Simulation summary

Q: What does r2SCAN+rVV10 give for a free-standing (001) film of 6 cation layers cut from monoclinic (P21/c) ZrO2 (2×1 cell, bare, doped with 1 La for Zr and 1 interstitial H per 54 Å² cell, dopants in the second cation layer) (remark: not checked against measurements)?
A: The average effective coordination number of La is 6.8, the avg. bond length (La) is 2.421 Å, the average q$_{Bader}$(La) is 2.15 e, the closest La···H contact distance is 3.06 Å and the average change in the vectors between bonded atoms far from any dopant is 0.02 Å.